Mo4GaSe8 [F-43m], neutral Mo-on-Se antisite (4-fold site), 26-atom cell
functional: PBE
remark: doubtful
density of states within about 0.4 eV of the Fermi energy: 0.383 states/eV per atom

La₂CaSnO₆ [R3̄, No. 148], Bi-on-Sn substitution, site fraction 1/4
functional: PBE
lattice constant a: 6.048 Å
c: 14.60 Å
average distance from the impurity site to the 6 nearest atoms: 2.234 Å
volumetric strain based on volume per atom: 2.752 %

(101̄0) wurtzite AlN surface [P6₃mc, No. 186], 13.5 Å thick film
functional: PBE
electron affinity: 2.95 eV
measured: AlN (P63mc): electron affinity = 1.9 eV

Al₄SbPAs₂ [Pm, No. 6]
functional: LDA
cell volume per atom: 23.1 Å³ per atom